Calculated properties

GaAlNb$_2$Zr$_2$ (Cmcm)
functional: WC
remark: doubtful: it includes the strain energy of another functional's geometry
ZrNbGa–ZrNbAl mixing energy (I4/mmm endmembers as reference): 1.932 meV per atom